Simulation summary

According to rev-vdW-DF2, CO2* on CO-precovered Si-terminated t-WSi2(112) (9.6 CO per nm²) (A = 1.24 nm²) (remark: the surface itself rearranges; the layer rearranges into a lower form than its reference; an adsorbed state may be short-lived; the layer has a lower arrangement that the search missed; the search may have missed a lower arrangement of the layer; may include a further rebuilding of the surface; the layer is metastable) has a longest oxygen-carbon bond length in the adsorbate of 1.18 Å. According to GGA-PBEsol, the non-close-packed step running along [11-2] on the (111) surface of CoSi2 (CaF2 structure, single-trilayer step on unreconstructed (597) vicinal, complete Si/Co/Si terraces of width 13.2 Å, next-to-lowest-energy PBEsol edge termination at the center of the chemical potential window, 5-coordinate Si as its least coordinated site, stoichiometry preserved) (remark: such dipoles came out smaller than the few measured ones) has a step dipole moment per repeat unit (positive when it reduces the work function) of 0.415 D. According to LDA, the polar Pca2₁ phase of HfO2 with 3.12 cat.% Be and compensating vacancies on 1.56% of O sites (Hf31BeO63 SQS (one configuration), (111) film strained biaxially by +2%, collective polarization reversal with role reversal of polar and spacer layers) (remark: not checked against measurements) has an E_reversed − E_initial (dopants fixed in place) of -1.8 meV per formula unit and a spontaneous polarisation along c, taken as half the switched charge of 44.7 μC cm⁻². At the r²SCAN+rVV10 level, SiMe3(NMe2) adsorbed on GaN(10-10), with one NH2 on each top Ga and one H on each top N (molecular adsorption, coverage 1.01 nm⁻²) shows a surface preparation energy (distortion to the adsorption geometry) of 0.02 eV, a deformation energy of the adsorbate of 0.01 eV, an interaction energy (E_int) of the distorted fragments, adsorbate and surface of -0.64 eV and a nonlocal vdW term of the adsorption energy of -0.40 eV. At the r²SCAN on r²SCAN+rVV10 geometries level, one N2 molecule in GeO2 with an amorphous structure (energetically preferred site in one glass model, centered 2.77 Å from the nearest atom of the unperturbed network, closest approach N–O at 2.85 Å) (remark: not checked against measurements; a learned potential made the glass) shows an insertion energy (from the gas phase, negative when bound) of 0.01 eV. At the PBEsol on HSE06 geometries level, vanadium at the Al position in wurtzite AlN (charge -1, spin 3/2, about C1 symmetry, nucleus: Al with 4 N at 1.86 to 1.91 Å, 3.03 Å from the atom with the most spin) shows a Voronoi atomic spin population ρ of 0.010 electrons. At the r²SCAN on HSE06 geometries level, an interstitial Mn atom in Ge-I (at the measured lattice, charge +1, spin 2, about C3v symmetry, nucleus: Ge with 4 Ge at 2.45 to 2.53 Å and 1 Mn at 2.46 Å, 2.46 Å from the atom with the most spin) shows a Voronoi atomic spin population ρ of 0.012 electrons. According to r²SCAN ΔSCF on r²SCAN+rVV10 geometries, a C atom (in C9H17N2O3Zr; bonded to 2 H, N and O) of the adsorbed product of the step O-Zr(C5H5)(NMe2)2* + O3 → O-Zr(C5H5)(NMe2)(NMeCH2-OOOH)* (earlier: ZrCp(NMe2)3 binds at O-H and loses NMe2 as HNMe2) on low-cristobalite SiO2 (101) facet terminated by single silanols at 4.9/nm² (adsorption density 0.61 nm⁻²) (remark: not checked against measurements; the product may have lower forms) has a final-state contribution to the C 1s core-level binding-energy shift relative to C bonded to 3 H and N in gas-phase ZrCp(NMe2)3 of -0.72 eV.